Computed values

Crystal, Space group, Method, Optical absorption per unit volume of a small spherical particle in water between 400 and 700 nm [μm²/μm³], Optical absorption per unit volume of a small spherical particle in water between 700 and 1350 nm [μm²/μm³]
GaZnNb₄C₂, P6̄m2, r2SCAN, 12, 5.1
In₂MgAs₂, P6₃/mmc, r2SCAN, 5.2, 0.63
AuPdCaSr, Amm2, r2SCAN, 28, 7.9
ZnCoLa₂Sb, P4/mmm, r2SCAN+rVV10, 12, 5.3
GaPtRuNb, I4̄m2, r2SCAN, 8.3, 3.1
Sr3MgZn2, P4/mmm, r2SCAN, 37, 7.5
MgSc₂P₂, P4/mbm, r2SCAN, 15, 3.5
NiIrZn, I4mm, r2SCAN, 13, 3.3